First-principles data

[DFT-HSE06] Ni3Fe (space group P63/mmc), (0001) surface, 8.0 Å film: max. atomic spin moment m_s = 3.476 Bohr magnetons
[DFT-PBEsol] Ca6CoNiMn2O12 (space group R32) (remark: not the ground state): max. atomic spin moment m_s = 2.580 Bohr magnetons, mixing energy relative to Ca3CoMnO6 and Ca3NiMnO6 in the R-3c structure = 0.360 meV/atom